Computed values

compound; symmetry; case; theory; remark; hole conductivity effective mass (directional harmonic mean) [m_0]
scheelite-type LuVO4; -; under biaxial strain of -3.6% in the (110) plane, other dimensions fixed; DFT (PBEsol); doubtful; 1.719
triclinic C12H14Cl4N4O2Pt; #2; -; DFT (LDA); doubtful; 7.672
C7H6N4Te; P-1; -; HSE06+D3(BJ); doubtful; 2.497
rhombohedral Cd2Zn5S7; #160; -; DFT (r2SCAN); -; 0.615
monoclinic C20H8N2S4; #4; P = 6 GPa; rVV10; -; 1.279
rhombohedral HgInN3O6; #146; -; hybrid DFT (HSE06); doubtful; 1.374
rhombohedral GeMg3O4; #166; -; MS-PBEl; doubtful; 3.821
tetragonal KCdPS4; #82; -; DFT (r2SCAN); doubtful; 2.921